Simulation summary

| formula | space group | system | theory | remark | result |
|---|---|---|---|---|---|
| InGaZnO₄ (IGZO) | P2/m, no. 10 | point defect Nᵢ, Ga and Zn ordered in rows, charge +1, spin 1, about Cs symmetry, nucleus: In with 6 O at 2.10 to 2.31 Å, 2.95 Å from the atom with the most spin | DD-PBE0 on HSE06 geometries | this charge is never the stable one | C_Q(¹¹⁵In) 207 MHz; atomic spin population (Voronoi partitioning) 0.007 electrons |
| As substituting for Si at the (110) twin boundary in MnP-type NiSi | - | substituting for Si 1.0 Å from the boundary plane, one solute atom per 0.68 nm² | DFT (r2SCAN) | not checked against measurements | bulk-to-segregation-site energy difference for the solute, substitutional in bulk NiSi as reference (negative = exothermic segregation) 0.05 eV |
| gaseous ZrCl(OMe)⁻ | - | doublet, anion of: chloro(methoxo)zirconium | ωB97X-D3(BJ) | - | zero-point energy 1.137 eV; lowest harmonic vibrational frequency 32 cm⁻¹; ω_max (harmonic) 3030 cm⁻¹ |
| gas-phase reaction ZnCl(NHtBu) → ZnCl + NHtBu | - | - | CCSD(T)//PBE0-D3(BJ) | not checked against measurements | bond dissociation enthalpy (BDE) at 298 K 339.7 kJ/mol |
| gas-phase dissociation GeMe3F⁺ → GeMe2F + CH3⁺ | - | - | ωB97M-V//ωB97X-D3(BJ) | not checked against measurements | reaction energy for dissociation at 0 K 3.58 eV |
| β-Si₃N₄(0001) with 6.0 × 10¹⁴ NH₂/cm² and 6.0 × 10¹⁴ NH/cm² | - | etch step (*N)2(*NH)Ge(NH2) + HF(g) → (*N)2(*NH)GeF + NH3(g) (HF replacing NH2; Ge in place of the reacting Si atom), in-plane cell area of 1.50 nm² | r2SCAN+rVV10 | the saddle covers only a later part of the step | zero-point energy correction to the barrier relative to the adsorbed reactant 0.06 eV; vibrational zero-point correction to the saddle-point energy relative to the infinitely separated reactants 0.13 eV |
| amorphous SiO2 with 4.1 OH per nm² | - | reaction O-H* + Ru(PhEt)(Et-chd) → O-Ru(PhEt)(Et-chd·H)* (Ru(PhEt)(Et-chd) = (1-ethyl-1,4-cyclohexadiene)(ethylbenzene)ruthenium), 1.45 nm² cell, gas at 10 Pa | transition-state theory on r2SCAN+rVV10 | this method missed its lab check on sticking probabilities; a higher saddle may lie on the way; a lower path may exist; an approximate top, which may be no true saddle; one patch of a glass that a learned potential made; the adsorbed and transition states count from slightly different forms of the surface; the slab has a lower form | Arrhenius activation energy referenced to the adsorbed state at 250 °C 0.48 eV; log10 of the frequency factor for reaction of the adsorbed molecule in s⁻¹ at 250 °C 12.7; log10[k(250 °C)/s⁻¹] for the adsorbed precursor state reacting 8.0; log10 of the site-normalised forward rate (s⁻¹) at 250 °C, reverse step neglected 3.9 |
| aqueous cleavage of the Sb-O bond of Sb(OH)2-OSb(OH)2 (a cluster model of the native oxide of a III-V compound of Sb) by HCl | - | 3 additional explicit water molecules, 1 M preassociated etchant, associative pathway | ωB97M-V/SMD//B3LYP-D4 | this method missed its lab check | relative Gibbs energy of the pre-reactive complex (25 °C, separated reactants as zero) 0.4 kJ/mol; G_rel of the 1st intermediate (adduct, T = 25 °C, referenced to separated reactants) 9.4 kJ/mol; Gibbs free energy of the second transition state (H transfer) relative to the separated reactants at 25 °C 12.5 kJ/mol; Gibbs free energy of the second intermediate (adduct) relative to the separated reactants at 25 °C -9.8 kJ/mol; Gibbs free energy of the product complex relative to the separated reactants at 25 °C -7.0 kJ/mol |
| gaseous SnMe3(CH2Ph) | - | name: (benzyl)trimethyltin | ωB97M-V//ωB97X-D3(BJ) | not checked against measurements; the ion is at best metastable | electron affinity (adiabatic) -0.45 eV; anion vertical detachment energy 0.80 eV |
| elementary step CH₂CCH* → CH₂C* + CH* on RhAl(110) with mixed Al/Rh termination | - | - | harmonic transition-state theory on RPBE//rev-vdW-DF2 | - | 200 °C forward rate constant, log10(k/s⁻¹) -5.5; 300 °C forward rate constant, log10(k/s⁻¹) -2.3; 400 °C forward rate constant, log10(k/s⁻¹) 0.0; log10 of the reverse rate constant in s⁻¹ at 300 °C, per site at unit coverages 7.9 |
| •Si≡O_3 centre near the polar-face 4H-SiC/SiO₂ interface | - | 4.6 Å into the amorphous SiO2 from interface 1, the Si face, (0001), of 4H-SiC against SiO2, total charge 0, reaction: Si-Cl + H2O → Si-OH + HCl | HISS + transition-state theory with a kT/h prefactor | one path at one site in one model; the bonds that change differ from those named; an end point may not be fully relaxed; the path dips below its end; the products have a lower arrangement; not checked against measurements | zero-point-corrected log10 of the reverse reaction rate in s⁻¹ at 125 °C -5.9; zero-point-corrected log10 of the reverse reaction rate in s⁻¹ at 400 °C 2.0 |
| silicon-I | - | point defect Mn(Si), defect conc. 1E20/cm³, zero charge, 3 unpaired e⁻ | HSE06 (partly with r2SCAN force constants) + T-matrix and Boltzmann transport | the same calculation in r2SCAN missed its lab check; leaves out scattering by the defect's spin or reorientation; rough, as its electronic state depends on the k-points | mean defect-induced phonon scattering rate at 1 THz 5.0 ns⁻¹; mean defect-induced phonon scattering rate at 1.5 THz 94 ns⁻¹; mean defect-induced phonon scattering rate at 2 THz 630 ns⁻¹; mean defect-induced phonon scattering rate at 3 THz 310 ns⁻¹; mean defect-induced phonon scattering rate at 4 THz 160 ns⁻¹; mean defect-induced phonon scattering rate at 6 THz 140 ns⁻¹ |
| R-stacked bilayer MoS₂ halfway between the AbA BcB and AbA CaC stackings | - | -4% equibiaxial strain, bottom-up stacking notation, uppercase anions | HSE06-D3(BJ) on r2SCAN+rVV10 geometries | not checked against measurements; sensitive to the layer spacing, which this method didn't relax | energy relative to AbA BcB stacking 21.62 meV per unit cell |
| dissociation of an isolated ZrOF molecule into ZrO and F⁻ upon capture of a free electron | - | - | CCSD(T)//ωB97X-D3(BJ) | not checked against measurements; a ground state's spin is unsure | 0 K thermochemical limit for the reaction 2.91 eV |
| gas-phase protolysis MoO2Cl2 + (CH3)2NNH2 → MoO2(CH3N(CH3)NH)Cl + HCl | - | - | r2SCAN-D4//ωB97X-D3(BJ) | the same calculation in ωB97M-V missed its lab check on activation energies; the saddle lies below the separated products | activation enthalpy at 298 K relative to the separated reactants on the singlet surface 0.5 kJ/mol |
| AlCl3 adsorbed on bare β-Ga2O3(010) | - | coverage 0.73 per nm², reacted: split into AlCl2 (on Ga and O) and Cl (on Ga), 1 Al-Cl bond opened | HSE06-D3//r2SCAN+rVV10 | not checked against measurements; counts from the monomer, though the vapour can be largely dimers; the surface is metastable, as it has a lower form; other products may be lower | reactive adsorption energy relative to the gas-phase molecule (negative = exothermic) -4.82 eV |
| bare Mo(110) | - | F atom (bonded to 3 Mo of the surface; one of 2 alike) of reacted hexafluorobutadiene (split into C4F4 (on Mo) and 2 × F (on Mo)), coverage 0.89 per nm² | r2SCAN+rVV10 | other products may be lower | shortest adsorbate–surface F–Mo distance 2.12 Å; longest F–Mo bond length to the surface 2.28 Å; z coordinate relative to the highest non-hydrogen atom of the slab without adsorbate 1.5 Å |
| Ta(CH₃)₃Cl₂(ads) on nitrogen-terminated ε-TaN(101̄1) | - | - | optB88-vdW//rev-vdW-DF2 | the same calculation in rev-vdW-DF2 missed its lab check; some starts fell apart, so it may be short-lived | chemisorption or physisorption energy (negative if bound) -3.51 eV; formation energy relative to Ta(s), CH₄(g), HCl(g) and H₂(g) -2.91 eV |
| reaction RuCp2* → Ru(Cp)* + (Cp)* on Ru(0001) precovered with 5.0 O per nm² | - | A = 1.59 nm² | rev-vdW-DF2 | DFT didn't follow the whole path | TS Ru···C distance (bond cleavage) 2.27 Å; ν‡ (magnitude of the imaginary frequency, fixed slab) 44 cm⁻¹; net charge on the adsorbate at the saddle point (Bader partitioning) 0.11 e; zero-point vibrational energy correction to the forward reaction barrier -0.12 eV |
| Cu (copper) | Fm3̄m, no. 225 | freestanding (100) thin film (t = 0.72 nm), slab of 4 atomic layers, ordered F adlayer (7.8 atoms/nm²) on the top surface, 300 K, transport along [011] | RPBE on rescaled r2SCAN geometries | not checked against measurements | conductance per unit width in the ballistic limit (Fermi energy shifted by -0.2 eV) 7.19 G₀/nm; conductance per unit width in the ballistic limit (Fermi energy shifted by -0.1 eV) 6.67 G₀/nm; conductance per unit width in the ballistic limit (Fermi energy shifted by +0.1 eV) 5.05 G₀/nm; conductance per unit width in the ballistic limit (Fermi energy shifted by +0.2 eV) 4.62 G₀/nm |
| a-In–Ga–Zn–O with cation ratio In:Ga:Zn = 3:1:2 | - | In atom (bonded to 5 O; to 6 O without the defect; 3.90 Å from the defect) at an O vacancy holding one H (charge +1; as H on metal; the missing O was bonded to 1 In, 1 Ga and 2 Zn; nearest metals Ga at 1.7 Å, In at 2.2 Å, Zn at 2.9 Å, Zn at 3.0 Å and Zn at 3.0 Å) | DFT (r2SCAN) | not checked against measurements; a learned potential made the glass; includes a lasting rearrangement of the glass; without the cell's charged background, about 0.2 eV higher per unit of positive charge; with the core hole its sign may differ | initial-state In 1s binding energy relative to the average for indium in the defect-free film -0.03 eV; In 1s binding energy shift in the initial-state approximation, relative to the same atom without the defect 0.04 eV |
| gas-phase ion-pair formation e⁻ + Ru(acac)(CO)2 → Ru(acac)(CO)⁻ + CO⁺ + e⁻ | - | acac: acetylacetonato | B2GP-PLYP-D3(BJ)//ωB97X-D3(BJ) | not checked against measurements; a ground state's spin is unsure | 0 K thermochemical limit for the reaction 15.12 eV |
| ferroelectric o-phase (Pca21) Hf₀.₅Zr₀.₅O₂ (001) layer between two grounded Ti-terminated TiN (111) contacts | - | 8 cation planes thick, ordered alloy, rock-salt TiN strained to fit the film, abrupt single-domain model, polarization counted from cubic fluorite, with 1/2 O added for each outermost cation at its top interface | r2SCAN+rVV10 | not checked against measurements; such voltages were far off in lab checks, mostly with the wrong sign | built-in voltage V_bi (top minus bottom electron barrier, D = 0) -0.16 V |
| Ir(100) slab with a single O-for-Ir substitution at 1.8 Å depth | - | relaxed O position: off-site | rev-vdW-DF2 | the real surface reconstructs, unlike this one; metastable, as the impurity lies over 1 eV lower away from the site | perpendicular height of oxygen measured from the outermost atoms of the clean surface -2.50 Å; off-center displacement of O 1.20 Å; d_min(O–Ir) 2.00 Å; net charge on oxygen (Bader partitioning) -0.76 e; maximal displacement magnitude among host atoms 0.21 Å |